Task: estimate the HSE result for the sulfur-magnesium pair (S_C–Mg_C) in C (carbon) (Fd-3m) (charge -1, spin 1/2, about Cs symmetry, nucleus: S with 3 C at 1.71 to 1.84 Å and 1 Mg at 2.12 Å, part of the defect and with the most spin) (remark: this charge is never the stable one; probably depends on the cell's size; the isotropic part lacks core polarization).
Answer: A_iso(³³S) 26.9 MHz and anisotropic ³³S hyperfine parameter b (A∥ = a + 2b) 24.7 MHz

Task: estimate the PBEsol on HSE06 geometries result for the zinc-sulfur pair (Zn_Si–S_Si) in diamond cubic silicon (charge +1, spin 1/2, about Cs symmetry, nucleus: S with 3 Si at 2.34 to 2.35 Å and 1 Zn at 2.59 Å, part of the defect, 4.03 Å from the atom with the most spin) (remark: probably depends on the cell's size; the isotropic part lacks core polarization).
Answer: A_iso(³³S) -0.57 MHz and anisotropic ³³S hyperfine parameter b (A∥ = a + 2b) 0.64 MHz

Task: estimate the PBEsol on HSE06 geometries result for Ba on Hf's site next to S on O's site in monoclinic HfO2 (P21/c) (charge -1, spin 1/2, on the O site with 3 Hf at a mean 2.08 Å, about C1 symmetry, nucleus: S with 2 O at 2.31 to 2.54 Å, 3 Hf at 2.45 to 2.71 Å and 1 Ba at 2.97 Å, part of the defect and with the most spin) (remark: this charge is never the stable one; the isotropic part lacks core polarization).
Answer: A_iso(³³S) 30.6 MHz and anisotropic ³³S hyperfine parameter b (A∥ = a + 2b) 54.5 MHz